DFT results

Formula & System & Theory & Remark & Result \\
\hline
chalcopyrite CaGeN2(001) grown on tetragonal copper zinc germanium sulfide (001) & - & r2SCAN+rVV10 with HSE06 band edges & - & valence-band edge of the film above that of the substrate -0.54 eV; conduction-band edge of the film above that of the substrate 1.81 eV \\
hafnium carbide contact to indium phosphide (001) & - & r2SCAN with HSE06 band edges & this method failed a lab check: a barrier's change between two contacts on one III–V crystal; this method failed a lab check: a barrier's change between two nitrides or other such compounds on Si or Ge & E_c − E_F at the interface 0.17 eV; E_F − E_v at the interface 1.17 eV \\
bilayer HfNBr & - & r2SCAN+rVV10 & this method failed a lab check: normal stiffness & out-of-plane interlayer stiffness 52.1 GPa/nm \\
gallium nitride channel with an amorphous Zr0.9La0.1O1.19N0.51 dielectric & - & DFT-r2SCAN & a learned potential made the glass & insulator density 5.491 g/cm3; optical permittivity of the dielectric 5.517 \\
Sc3Si5 contact to zinc oxide (10-10) & - & r2SCAN with HSE06 band edges & this method failed its lab check & E_c − E_F at the interface -0.45 eV; E_F − E_v at the interface 2.95 eV \\
R-3m Ge4As2Te7(0001) on Pnma LaAsTe(100) & - & r2SCAN+rVV10 & - & work of separation W_sep 0.59 J/m²; shortest nearest-neighbor distance across the interface 3.33 Å; interface dipole Δ 1.51 eV \\
NbZn3 contact to 6H-SiC(000-1) & - & r2SCAN with HSE06 band edges & this method failed its lab check & E_c − E_F at the interface 1.65 eV; E_F − E_v at the interface 1.26 eV \\
vertical gallium selenide/molybdenum sulfide selenide heterostructure of monolayers & - & r2SCAN+rVV10 with HSE06 band edges & - & conduction-band edge of the top layer above that of the bottom layer 0.986 eV \\
AlAs0.5625Sb0.4375–In0.6875Al0.3125As heterointerface, pseudomorphic on InP(001) & - & HSE06 + SOC & - & conduction-band edge of the second layer above that of the first layer -0.591 eV; valence-band edge of the first layer above that of the second layer 0.041 eV; computed band gap E_g of the first layer 1.553 eV; computed band gap E_g of the second layer 1.003 eV \\
Au(111) on Y2SiO5(−111) (X2 oxyorthosilicate structure) & - & r2SCAN+rVV10 & - & interfacial separation 2.23 Å \\
β-Al0.75Ga1.25O3/β-Al1.25Ga0.75O3 on β-Al0.25Ga1.75O3(001) & - & a dielectric-dependent hybrid + SOC & - & conduction-band edge of the second layer above that of the first layer 0.464 eV; computed band gap E_g of the first layer 5.806 eV; computed band gap E_g of the second layer 6.407 eV \\
Tl(0001) on Sc-ended ScB2(0001) (aluminium diboride structure) & - & r2SCAN+rVV10 & - & work of separation W_sep 1.74 J/m²; work of adhesion (capped at twice the metal surface energy) 0.94 J/m²; contact angle θ 0 degrees; interfacial separation 2.59 Å \\
orthorhombic lead chloride (100) covered by cubic YPt3(100) & - & r2SCAN+rVV10 & - & shortest nearest-neighbor distance across the interface 2.48 Å; interface dipole Δ -0.88 eV \\
nickel ditelluride/single-layer molybdenum ditelluride junction & - & r2SCAN+rVV10 with HSE06 band edges & this method failed a lab check: a barrier's change between two contacts, against spectra & E_c − E_F at the interface 0.725 eV; E_F − E_v at the interface 0.65 eV \\
tetragonal zirconia(100) covered by tetragonal Cr5B3(001) & - & r2SCAN+rVV10 & - & shortest nearest-neighbor distance across the interface 1.98 Å; interface dipole Δ 1.59 eV \\
Sb substituting for Si at the MoSi2(110)/Si(001) interface & incorporated dose: 1.12x10^14 at/cm2 & DFT-r2SCAN & the reference site may not be converged; an idealized interface; this method failed its lab check & segregation energy from bulk Si -0.94 eV; impurity segregation energy (interface minus bulk MoSi2) -2.17 eV; impurity energy in bulk MoSi2 relative to bulk silicon 1.24 eV \\
WC-type molybdenum phosphide (10-10) on top of zircon-type gadolinium vanadate (110) & - & r2SCAN+rVV10 with HSE06 band edges & this method failed a lab check: a barrier's change between two metals on one substrate; 4f levels left out & E_c − E_F at the interface 0.49 eV; E_F − E_v at the interface 3.97 eV \\
vertical WTeS/palladium diselenide heterostructure of monolayers & - & r2SCAN+rVV10 & - & areal binding energy 15.96 meV/Å²; interlayer spacing 3.244 Å; interface dipole Δ 0.024 eV \\
P21/c Bi2O3(010) on Pm-3m LaAlO3(110) & - & r2SCAN+rVV10 & - & work of separation W_sep 0.81 J/m²; shortest nearest-neighbor distance across the interface 1.89 Å; interface dipole Δ -1.07 eV \\
VPd2 contact to aluminum arsenide (110) & - & r2SCAN with HSE06 band edges & this method failed its lab check & E_c − E_F at the interface 0.99 eV; E_F − E_v at the interface 1.00 eV \\
vertical molybdenum disulfide/WSi2N4 heterostructure of monolayers & - & HSE06 with r2SCAN's spin-orbit shift & - & computed band gap E_g of the bottom layer 2.730 eV; computed band gap E_g of the top layer 2.074 eV \\
MoTa on amorphous silica & - & r2SCAN with HSE06 band edges & a learned potential made the glass; doubtful & E_F − E_v at the interface 5.307 eV \\
Si3Ge channel with an amorphous Hf0.7Ga0.3O1.85 dielectric & - & r2SCAN with hybrid band edges & a learned potential made the glass; this method failed its lab check & conduction-band edge of the insulator above that of the semiconductor 1.527 eV; valence-band edge of the semiconductor above that of the insulator 3.525 eV \\
titanium aluminide (101)/Ti-ended 211 MAX-type Ti2GaC(0001) interface & - & r2SCAN+rVV10 & - & work of separation W_sep 4.10 J/m²; work of adhesion (capped at twice the metal surface energy) 4.09 J/m²; contact angle θ 0 degrees; interfacial separation 2.46 Å \\